According to HSE06 on r2SCAN geometries, an O atom (bonded to 2 In, 1 Ga and 1 Zn; 3.20 Å from the defect) at interstitial H (charge +1; as a hydroxyl; nearest metals Zn at 2.5 Å, In at 2.6 Å, Zn at 2.6 Å, In at 2.8 Å and In at 3.0 Å) in low-density a-InGaZnO4 (ρ = 4.75 g/cm³) (remark: such values missed their lab check; a learned potential made the glass) has a ¹⁷O C_Q of -1.74 MHz.